Formula; Case; Theory; Remark; Zero-point energy correction to the pre-reaction complex energy (relative to the free gas and the empty glass) [eV]
amorphous SiOCN with 11 at.% H (Si40O40N18C10H14 model); reaction Si-O + H2S → Si-SH + H-O of one molecule with one Si-O bond, for cleavage of one typical 1.61 Å bond between the Si under attack (bound to 2 O, 1 N, 1 C) and the departing O (bound to 2 Si, bond angle 152°); r2SCAN+rVV10; the glass is a bond-switching model; 0.10